In2GaAlNP3 [Cm] by HSE (remark: doubtful: it includes the strain energy of another functional's geometry) -> E_mix (ref. Ga3AlNP3 and In3AlNP3, both R3m) -48.60 meV atom⁻¹